[r2SCAN on HSE06 geometries] monoclinic HfO2 (P2_1/c, No. 14), Nb–Sr complex (Nb_Hf–Sr_Hf), charge -2, spin 1/2, about C1 symmetry, nucleus: O with 1 Nb at 2.04 Å and 2 Hf at 2.06 to 2.12 Å, 2.04 Å from the atom with the most spin: net spin within the atom's Voronoi cell = 0.035 electrons
[PBEsol on HSE06 geometries] 4H-CSi (P6_3mc, No. 186), Au replacing Si (Au_Si), 4H polytype, charge 0, spin 3/2, on the hexagonal site of Si, about C3v symmetry, nucleus: Si with 4 C at 1.85 to 1.89 Å, 3.11 Å from the atom with the most spin, mean of 6 alike: net spin within the atom's Voronoi cell = 0.023 electrons